Calculated properties

Calculations on tetragonal Bi2PtLa (P4/nmm, No. 129) with DFT-r2SCAN yield an enthalpy of formation of -0.78 eV atom⁻¹. Calculations on rhombohedral AlGa3BP5 (R3m, No. 160) with DFT-HSE06 yield a calculated Eg^dir of 1.561 eV and a hole effective mass (harmonic mean over directions) of 0.261 m_e. Calculations on tetragonal Ga4BP5 (I-4, No. 82) with AM05 yield a calculated Eg^dir of 1.995 eV. With WC, we obtain for tetragonal Sn4NiPd (P4/mmm, No. 123) an enthalpy of formation of -0.33 eV atom⁻¹. With DFT-r2SCAN, we obtain for trigonal MoWTa2P4 (P3m1, No. 156) an intrinsic resistivity at 300 K of 40.7 μΩ-cm. With DFT-r2SCAN, we obtain for tetragonal Au2NiSi (I-4m2, No. 119) an atomic volume of 14.6 Å³/atom. Calculations on orthorhombic SnRb2BrI3 (Immm, No. 71) with DFT-r2SCAN (remark: without LO-TO splitting) yield a highest-frequency Γ mode without LO–TO splitting of 97 cm-1. Calculations on trigonal Zn3CdMg2Se6 (P3m1, No. 156) with DFT-HSE06 yield an atomic volume of 20.1 Å³/atom. With PET-OMAD-S (machine-learned potential), we obtain for rhombohedral Pb3HgSe3Te (R3m, No. 160) (P = 2 GPa) an atomic volume of 25.9 Å³/atom. Calculations on monoclinic YLi2SbSe4 (P2/m, No. 10) with DFT (LDA) yield a hole effective mass (harmonic mean over directions) of 0.246 m_e. With DFT-r2SCAN, we obtain for SiS2 (P3221) a mass density of 2.354 g/cm3, a mean nearest-neighbor separation of 2.140 Å, a cell parameter a of 5.755 Å, a unit-cell parameter c of 6.804 Å and an avg. NN distance at the S site (2 neighbors) of 2.142 Å. Experiment gives SiS2 (orthorhombic, Ibam) a density of 2.04 g/cm³. With SevenNet-l3i5 (machine-learned potential), we obtain for LuCo2B2 (Fddd) an atomic volume of 11.8 Å³/atom.